First-principles data

| Crystal | Symmetry | Theory | Remark | Result |
|---|---|---|---|---|
| chalcopyrite ZnSiAs2(110) slab | I-42d | r2SCAN+rVV10 | - | surface energy 0.91 J m⁻² |
| ErCu2Ge2 | I4/mmm | r2SCAN meta-GGA | - | ΔE_f -0.53 eV atom⁻¹ |
| HF with O=C(O)CC(F)(F)F at 175 °C and 15000 Pa | - | B3LYP-D3(BJ) saddle energies with OrbMol vibrations in Eyring rates | the pressure is the additive's, beside 1,000 Pa of HF | fraction of the nitride etch rate due to the additive 0.99; decimal logarithm of the rate of nitride etching in nm per minute -1.12; log10 of the selectivity ratio in favor of nitride 6.10 |
| anyuiite (AuPb2) | - | DFT (PBE) | - | crystallographic density D_x 12.55 g/cm^3; energy above the lowest-energy combination of other phases -16 meV atom⁻¹; E_coh per atom 3.07 eV atom⁻¹; D(E_F) 0.36 per eV per atom |